Q: What does LAK give for KLaZr2O6 [I-42m]?
A: The electron effective mass is 3.76 m_0.

Task: estimate the revPBE result for In4GaAlN6 [Cm].
Answer: electron effective mass 0.06 m_0